r²SCAN predicts that Pb substituting for Nb (Pb_Nb) (site 1 of 3) in HfTa2Nb3N6 (Pm, #6) (substitution level 1/6) has a substitution energy of 6.05 eV.

AM05 predicts that Si substituting for Al (Si_Al) (next to 3 As and 1 Sb) in ordered AlAs0.5Sb0.5 (R3m, #160) (substitution level 1/14) (remark: doubtful: it includes the strain energy of another functional's geometry) has a substitution energy of 1.70 eV.

GGA-PBEsol gives Ag substituting for Cd (Ag_Cd) in D019 Mg0.25Cd0.75 (P63/mmc, #194) (substitution level 1/18) (remark: doubtful) a substitution energy of -0.18 eV.

PBE+D3(BJ) predicts that I substituting for Se (I_Se) (site 1 of 3) in Sb2As2Se3Te3 (Cm, #8) (substitution level 1/9) has a substitution energy of 0.34 eV.

PET-OMat-S (machine-learned potential) gives Ta substituting for Nb in NbMoN2 (Pmm2) (1 in 8) a substitution energy of -0.18 eV.

SevenNet-l3i5 (machine-learned potential) predicts that Si substituting for Ge (Si_Ge) in Mg2SnGeO6 (R3, #146) (substitution level 1/4) has a substitution energy of -2.52 eV.

GGA-PBE gives S substituting for C (S_C) in Hf5C2N3 (C2/m, #12) (substitution level 1/6) (remark: doubtful: it includes the strain energy of another functional's geometry) a substitution energy of 0.56 eV.

MACE-MPA-0+D3(BJ) (machine-learned potential) gives Br substituting for S (Br_S) in ordered GaSe0.75S0.25 (P3m1, #156) (substitution level 1/4) a substitution energy of 0.23 eV.

PET-OMAD-S+D3(BJ) (machine-learned potential) predicts that Si substituting for Ga (Si_Ga) in wurtzite gallium phosphide (biaxial ε_∥ = -0.75% on (0001), doping level 1/18) has a substitution energy of 0.24 eV.

LDA gives S substituting for P (S_P) (4-fold site) in InBP2 (R3m, #160) (substitution level 1/14) (remark: doubtful: it includes the strain energy of another functional's geometry) a substitution energy of -0.73 eV.

GGA-PBE gives Zn substituting for Al (Zn_Al) in Ga3AlP2As2 (P1, #1) (substitution level 1/4) a substitution energy of 1.16 eV.

BLYP predicts that Re substituting for W (Re_W) in WSBr (F-43m, #216) (substitution level 1/8) (remark: doubtful: it includes the strain energy of another functional's geometry) has a substitution energy of 1.09 eV.

PET-OMAD-S (machine-learned potential) gives Sb substituting for Bi in CsBi2 (Fd-3m) (1 in 16) a substitution energy of 0.07 eV.

GGA-PBEsol gives Bi substituting for Sn (Bi_Sn) in ordered Sn0.2Si0.8C (P3m1, #156) (substitution level 1/4) a substitution energy of 2.99 eV.

MACE-MPA-0 (machine-learned potential) predicts that Al substituting for In (Al_In) in indium nitride (substitution level 1/18) has a substitution energy of -2.65 eV.

GGA-PBEsol gives B substituting for N (B_N) in rock salt zirconium nitride (Fm-3m, #225) (substitution level 1/27) a substitution energy of 2.81 eV.

SevenNet-0 (machine-learned potential) gives Sb substituting for Se (Sb_Se) in a sheet of hafnium diselenide (at an equibiaxial in-plane strain of -0.8%, 1 of every 24 replaced) a substitution energy of 1.91 eV.

r²SCAN gives Sn substituting for Sb (Sn_Sb) in SrHfSb2Te2 (P4mm, #99) (substitution level 1/8) a substitution energy of 0.42 eV.

GGA-PBE gives Ta substituting for W (Ta_W) in Nb3W (Fm-3m, #225) (substitution level 1/8) a substitution energy of 0.15 eV.

r2SCAN+rVV10 gives Sc substituting for Zr (Sc_Zr) in cubic cobalt hexafluorozirconate (Fm-3m, #225) (substitution level 1/4) (remark: doubtful: it includes the strain energy of another functional's geometry) a substitution energy of 0.18 eV.

MACE-MPA-0+D3(BJ) (machine-learned potential) gives I substituting for Se in trigonal Se (P3121) (1 in 27) a substitution energy of 0.08 eV.

PBE+D3(BJ) predicts that S substituting for N (S_N) in willemite-II silicon nitride (I-43d, #220) (substitution level 1/16) (remark: doubtful: it includes the strain energy of another functional's geometry) has a substitution energy of 5.11 eV.

GGA-PBEsol gives Pb substituting for Na (Pb_Na) in NaLiTaNbO6 (R3, #146) (substitution level 1/4) (remark: doubtful) a substitution energy of 2.99 eV.

GGA-PBE gives Nb substituting for Zr (Nb_Zr) (next to 3 C and 3 N) in Zr4CN3 (R-3m, #166) (substitution level 1/16) a substitution energy of 1.11 eV.

r²SCAN gives W substituting for I (W_I) in lithium iodate (P3, #143) (substitution level 1/6) a substitution energy of -4.00 eV.

MACE-MPA-0 (machine-learned potential) predicts that Cd substituting for Ga (Cd_Ga) in InGaO3 (R-3, #148) (substitution level 1/8) has a substitution energy of 3.02 eV.

PET-MAD-S 1.6 (machine-learned potential) predicts that Zr substituting for Hf in HfMoN2 (P-6m2) (1 in 9) has a substitution energy of 0.04 eV.

GGA-PBE gives As substituting for P (As_P) in indium phosphide (substitution level 1/16) a substitution energy of 0.02 eV.

revPBE gives Pt substituting for Co (Pt_Co) in CoNiSi4 (R-3m, #166) (substitution level 1/4) a substitution energy of 0.50 eV.

revTPSS gives Sn substituting for Ge (Sn_Ge) in ordered Ge0.5Si0.5O2 (P-421m, #113) (substitution level 1/4) (remark: doubtful: it includes the strain energy of another functional's geometry) a substitution energy of 0.46 eV.

MACE-MPA-0+D3(BJ) (machine-learned potential) predicts that Si substituting for N (Si_N) in a sheet of boron nitride (substitution level 1/16) has a substitution energy of 6.69 eV.

revPBE predicts that Bi substituting for Te (Bi_Te) (site 2 of 4) in PbSn4SeTe4 (Fmm2, #42) (substitution level 1/12) (remark: doubtful: it includes the strain energy of another functional's geometry) has a substitution energy of 1.38 eV.